r²SCAN+rVV10 gives the polar Pca2₁ phase of ZrO2 with 6.25 cat.% Y and compensating vacancies on 1.56% of O sites (biaxially strained (+3%) (001) film, single Zr30Y2O63 SQS, coherent polarization reversal through the tetragonal structure) (remark: not checked against measurements; the tetragonal structure is no minimum here, so the path may pass by others) an energy of the reversed state relative to the start, with the dopants left in place of 11.7 meV per formula unit and a spontaneous polarization (half the charge switched along c) of 35.9 μC/cm².

scalar-relativistic r²SCAN gives an isolated pair of neutral Fe and Au atoms (lowest electronic state found, relative to the separate atoms) (remark: not checked against measurements) an interaction energy (0.35 Å apart) of 7388.3 eV, an interaction energy (0.4 Å apart) of 5008.4 eV, an interaction energy (0.45 Å apart) of 3516.7 eV, an interaction energy (0.5 Å apart) of 2537.1 eV, an interaction energy (0.6 Å apart) of 1367.2 eV and an interaction energy (0.7 Å apart) of 749.8 eV.

r²SCAN gives chlorine replacing ruthenium at a Σ5 (310)[001] symmetrical tilt boundary in CsCl-structured RuAl (boundary loaded with 1.18 solute atoms per nm²) a shortest Cl-Al distance of 2.32 Å, a shortest Cl-Ru distance of 2.33 Å, a Bader charge of the Cl solute of -0.82 e and an expansion normal to the boundary, relative to the clean one of 0.08 Å.

PBE0-D3(BJ)/SMD//B3LYP-D4 gives the formation of [BH4]⁻ and SiH2F(OH) from [SiH2(OH)(BH3)]⁻ and HF in aqueous solution (1 M undissociated species in pure water, implicit solvent only) (remark: ωB97M-V favors borates' fluorination far too much, to judge by measurements; the continuum hydrates HF too weakly; continuum solvation is poor at so high a charge) a Gibbs energy of reaction at 25 °C of -119.8 kJ/mol.

LAK on r²SCAN geometries predicts that an O atom (bonded to 4 In; 2.88 Å from the defect) at an O vacancy (charge 0; the missing O was bonded to 2 In and 2 Zn; nearest metals Zn at 1.7 Å, In at 2.0 Å, In at 2.1 Å, Zn at 2.4 Å and In at 3.2 Å) in amorphous In-Ga-Zn oxide (In:Ga:Zn = 1:1:2) (remark: such values missed their lab check; a learned potential made the glass) has a quadrupole coupling C_Q of ¹⁷O of 4.97 MHz.

HSE06 predicts that a complex of As at the Si position and interstitial F in low quartz (silica) (charge +1, spin 1/2, about C1 symmetry, nucleus: As with 4 O at 1.68 to 1.69 Å, part of the defect, 2.35 Å from the atom with the most spin) (remark: the isotropic part lacks core polarization; in a test radical the isotropic part was over 25% off the all-electron value) has a principal ⁷⁵As hyperfine value (smallest in size) of -10.4 MHz, a principal ⁷⁵As hyperfine value (middle in size) of -10.8 MHz and a principal ⁷⁵As hyperfine value (largest in size) of -13.5 MHz.

optB88-vdW//rev-vdW-DF2 predicts that the surface dissociation step SiCl2I2* + * → SiCl2I* + I* on Co/Si-terminated CoSi(100) (remark: not checked against measurements; an adsorbed state has a lower form, perhaps behind a barrier) has a reaction energy (each species adsorbed separately) of -1.51 eV.

optB88-vdW//rev-vdW-DF2 predicts that AlH(CH3)2Cl* → AlH(CH3)Cl* + CH3* on Al/Ir-terminated IrAl(110) (remark: the same calculation in rev-vdW-DF2 missed its lab check; a bond is so stretched that an adsorbate may be little more than its pieces; the barrier may be far too high, as the path may not begin at the reactant's lowest pose; no saddle, as the path falls straight to the products) has an energy of the proposed path's top above the adsorbed reactant of 0.24 eV.

r²SCAN+rVV10 predicts that the surface obtained by adsorbing 1.7 HBr per nm² on the bare (101) face of anatase TiO2 (1.16 nm² supercell) has a highest occupied level of the slab (relative to vacuum) of -7.54 eV and a lowest unoccupied level of the slab (relative to vacuum) of -5.55 eV.

r²SCAN-D4//ωB97X-D3(BJ) gives gaseous MoCl(NH2) (name: amidochloromolybdenum) (remark: not checked against measurements) a vertical ionization energy of 8.12 eV, an adiabatic ionization energy of 7.59 eV and a vertical electron affinity of 0.55 eV.

HSE06 ΔSCF on r²SCAN+rVV10 geometries predicts that an N atom (bonded to H and 2 C; donating an H bond to O) of intact adsorbed pyrrole on (-111)-oriented monoclinic HfO2 after surface hydroxylation (2.3 × 10¹⁴ terminal and 2.3 × 10¹⁴ bridging OH groups/cm²) (θ = 0.76 nm⁻²) (remark: not checked against measurements) has a core-level N 1s binding-energy shift (relative to N bonded to H and 2 C in gaseous pyrrole) of -1.02 eV.

r²SCAN on r²SCAN+rVV10 geometries predicts that a C atom (in C2H6Al; bonded to 3 H and Al; one of 2 alike) of reacted AlMe3 (split into C2H6Al (on O) and CH3 (on Al)) on Al2O3 (amorphous, 7.2 surface OH per nm²) (θ = 0.90 nm⁻²) (remark: one small patch, and a learned potential made the glass; the surface is metastable, as it has a lower form; other products may be lower) has a Bader charge of C (ground state) of -0.64 e, a Bader charge of C (with the core hole, counting its charge) of -1.33 e, an adsorbate's gain of Bader electrons with the core hole (which overstates the charge transfer) of 0.11 and a range of the initial-state C 1s shifts over the like atoms (highest less lowest) of 0.16 eV.

PBEsol predicts that randomly distributed O interstitials in niobium disilicide [P6222, #180] (3.2 defects per 100 lattice sites) has a density of states at the Fermi level of 0.38 states/(eV atom).

HSE06 predicts that Pb5Rh4 [Fmmm, #69] (relaxed using the r2SCAN functional, a the shortest axis and c the longest) has a mean Fermi velocity of 5.78 ×10⁵ m/s.

transition-state theory on r²SCAN+rVV10 gives (cyclopentadienyl)tris(dimethylamido)hafnium adsorbed on a full inhibitor layer of benzenethiol (bound by PhSH → C6H5* + S* + ½ H2; 1.9 per nm²) on clean Ru(0001) (10 Pa gas pressure, 1.57 nm² cell) (remark: not checked against measurements; with estimated vibrations) a log10 of the equilibrium fractional coverage by the intact molecule, ignoring reactions (250 °C) of -6.9.

r²SCAN-D4//ωB97X-D3(BJ) gives the gas-phase dissociative electron attachment e⁻ + HfF4(PMe3) → HfF4⁻ + PMe3 (remark: not checked against measurements) a thermochemical threshold energy at 0 K of 0.50 eV.